Simulation summary

Within vdW-DF, the point defect Biᵢ⁰ in cubic NaBiF₆ [Fm3̄m, #225] (32 atoms per supercell, pure elements as reference) (remark: doubtful: it includes the strain energy of another functional's geometry) is found to have a ΔE_f of -5.51 eV.

The point defect Ga_In⁰ in tetragonal In₂GaAs₃ [I4̄m2, #119] (30 atoms per supercell, pure elements as reference) was studied in GGA-PBEsol, where its ΔE_f equals -0.20 eV.